The recoil ejection of H from the surface of GaAs(110) terminated by one OH per surface Ga atom and one H per surface As atom (kick along the outward normal to the H atom, which has 1 H-O bond to the surface and is outermost, 1.35 nm² cell at 0 K) was studied in r²SCAN, where its length of its H-O bond to the surface (before the kick) equals 0.97 Å, its Bader charge of the kicked H (before the kick) equals 0.64 e and its mean Bader charge of the O bonded to it (before the kick) equals -1.27 e.
the association complex formed by MoO₂Cl₂ and Ga(CH₃)₃ in the gas phase before they exchange ligands to yield MoO₂(CH₃)Cl and Ga(CH₃)₂Cl (singlet) was studied in ωB97M-V//ωB97X-D3(BJ) (remark: not checked against measurements), where its enthalpy at 298 K relative to the separated reactants equals -25.5 kJ/mol.
The (Si_Hf–V_O) defect complex in hafnium zirconate (Pc) (on the O site with 2 Hf + 1 Zr neighbours at a mean 2.11 Å, net spin 0 μB at charge +2 and 1 μB at charge +1) was studied in HSE (remark: one charge is never the lowest (negative U); from an extrapolated curve; such barriers missed their lab check, and real ones can be far lower), where its classical capture barrier from the configuration-coordinate curves (electron capture at charge +2) equals 0.02 eV.
A Cl atom (bonded to Si of the surface) of reacted ZrCl4 (split into Cl3Zr (on Si) and Cl (on Si)) on bare 2×2 adatom–rest-atom reconstructed (111) face of Si (coverage 0.65 per nm²) was studied in r²SCAN ΔSCF on r²SCAN+rVV10 geometries (remark: its lab check passed, but had no case like this; the real surface's full reconstruction is left out; other products may be lower), where its core-level Cl 2p3/2 binding energy (from the vacuum level of the adsorbate-free surface, calibrated to one measured line) equals 203.93 eV.
Ru(C2H5)Cp(CO)2 adsorbed on Ru(0001) precovered with 10.1 O per nm² (1.59 nm² cell) was studied in rev-vdW-DF2, where its shortest bond from adsorbate O to surface Ru equals 2.14 Å.
Within HSE, the Ru_Cd defect in cadmium(II) telluride (net spin 4 μB at charge 0 and 3 μB at charge -1) (remark: such energies were too low in their lab check) is found to have a vertical emission energy if radiative (electron capture at charge 0) of 0.24 eV, a vertical photoionization energy (electron release from charge -1) of 0.51 eV, a vertical emission energy if radiative (hole capture at charge -1) of 1.00 eV and a vertical photoionization energy (hole release from charge 0) of 1.27 eV.
a 4-atom Sb cluster on α-cristobalite SiO2(101) with 2.4 OSiMe3 and 2.4 OH per nm² (unreacted with the surface) was studied in rev-vdW-DF2 (remark: the same calculation in r2SCAN+rVV10 missed its lab check; may include a change of the surface itself; the flat form isn't level), where its energy of the heaped or upright form less the flat-lying form equals -1.81 eV.
the reaction Mo(CH2CHCH2)Cp(CO)2* → Mo(CH2CHCH)Cp(CO)2* + H* on Mo(110) precovered with 4.6 O per nm² (1.75 nm² cell) was studied in harmonic transition-state theory on optB88-vdW//rev-vdW-DF2 (remark: the same calculation in rev-vdW-DF2 missed its lab check on clean surfaces' barriers; any barrier to entering the layer is left out; may be too fast, as any rise to the separated fragments isn't counted), where its log10 of the reaction probability per collision from the gas (300 °C, if the layer doesn't block it) equals 0.0.
The (Si_Al–Si_Al) defect complex in alpha-aluminum(III) oxide (R3̄c) (charge -2, C3 symmetry) was studied in r²SCAN, where its mean distance from Si to 3 O neighbours (for the defect's Si) equals 1.635 Å and its net spin moment equals 0 μB.
rutile GeO₂ (P42/mnm) with Ce at 6.25% of the Ge positions and a dopant density of 2.2 × 10²¹ /cm³ (periodic array of neutral dopants, at the undoped r2SCAN lattice, site symmetry mmm, no spin-orbit coupling) was studied in HSE06 on r²SCAN geometries (remark: not checked against measurements; another form is close in energy, and other methods may prefer it), where its shift of the valence band edge on doping (aligned at the host's cores) equals 0.024 eV, its spectral weight kept by the valence band edge equals 95 %, its share of the valence band edge on Ce equals 0.1 %, its shift of the conduction band edge on doping (aligned at the host's cores) equals 0.376 eV, its spectral weight kept by the conduction band edge equals 84 % and its share of the conduction band edge on Ce equals 0.3 %.
Within r²SCAN, Zn+Sn co-substituted GaN in the zinc blende structure (cation site fractions: Zn 4.17%, Sn 4.17%) (stress-free, one quasi-random Ga44Zn2Sn2N48 cell) (remark: not checked against measurements) is found to have an energy relative to the wurtzite phase of 20.9 meV per formula unit.
O vacancy decorated with 2 H atoms near the amorphous SiO₂/amorphous InGaZnO₄ interface (3.1 Å into the amorphous InGaZnO4 from interface 2) was studied in HSE (remark: one site in one model; a lower structure may be missing; the passivant doesn't stay bonded at the defect; an unsure charge correction; not checked against measurements), where its binding energy (positive if bound) relative to 2 free H atoms (Fermi level at the VBM of amorphous InGaZnO4) equals 10.31 eV and its binding energy (positive if bound) relative to 2 free H atoms (Fermi level at mid-gap of amorphous InGaZnO4) equals 7.69 eV.
An ordered monolayer of the phosphonic acid C6H7O3P (R-PO(OH)2 → RPO3H* + ½ H2, R = phenyl) on Ir(111) (clean surface) was studied in rev-vdW-DF2 (remark: this kind of calculation missed its lab check), where its packing density with the lowest energy per molecule (out of 3.93, 4.49 and 5.24) equals 3.93 molecules/nm².
Within GGA-PBEsol, diffusion of the pair of substitutional Cl and a vacancy on N sites in bulk rock-salt TiN (remark: not checked against measurements) is found to have a migration barrier of 3.47 eV.
Within PBEsol on HSE06 geometries, Lu on Hf's site in HfO2 (Pca21) (charge +1, spin 1, about C1 symmetry, nucleus: O with 2 Hf at 2.12 to 2.16 Å, 1 Lu at 2.35 Å and 1 O at 2.36 Å, with the most spin) (remark: a lower, rearranged state exists; the electron may be partly the host's own) is found to have an isotropic ¹⁷O hyperfine coupling a of -12.8 MHz, an axial ¹⁷O hyperfine coupling b (A∥ = a + 2b) of -34.1 MHz, a quadrupole coupling eQVzz/h of ¹⁷O of -6.65 MHz and a net spin on the atom (in its Voronoi cell) of 0.451 electrons.
The (Li_Zn–W_In) defect complex in indium gallium zinc oxide (P2/m) (Ga and Zn ordered in rows, charge +1, spin 1/2, on the In site with 6 O at a mean 2.19 Å, about C1 symmetry) was studied in PBEsol on HSE06 geometries (remark: sensitive to the k-mesh), where its net spin on all the Ga atoms equals 0.01 electrons, its net spin on all the In atoms equals 0.07 electrons, its net spin on all the Li atoms equals 0.00 electrons, its net spin on all the O atoms equals 0.26 electrons, its net spin on all the W atoms equals 0.66 electrons and its net spin on all the Zn atoms equals 0.01 electrons.